Simulation summary

Compound	Case	Method	Remark	Energy of the transition state with respect to a lone neutral passivated site and a free H<sub>2</sub>O molecule [eV]
threefold-coordinated Ga atom with one dangling bond and three N neighbours, near the interface between SiO<sub>2</sub> and the polar faces of GaN	0.7 Å into the GaN from interface 1, the Ga face, (0001), of GaN against SiO2, total charge 0, reaction: Ga-H + H2O → Ga-OH + H2	r2SCAN	one path at one site in one model; an end point may not be fully relaxed; more than one step, with one saddle converged; not checked against measurements	0.86
Si dangling bond (Ge, O, Si back bonds) near the interface in HfO<sub>2</sub>/SiO<sub>2</sub>/Si<sub>0.75</sub>Ge<sub>0.25</sub>(001) strained to match Si	0.6 Å into the Si0.75Ge0.25 from interface 1, the upper (001) face of Si0.75Ge0.25 against SiO2, total charge 0, reaction: Si-H + H2O → Si-OH + H2	HSE06	one path at one site in one model; not checked against measurements	1.93